Simulation summary

When Rb₃KZn₂SnPb in #6 is calculated with HSE06, the mean separation ⟨d⟩ between lead and its 2 closest neighbors is 2.676 angstrom and the mean separation ⟨d⟩ between tin and its 2 closest neighbors is 2.619 angstrom.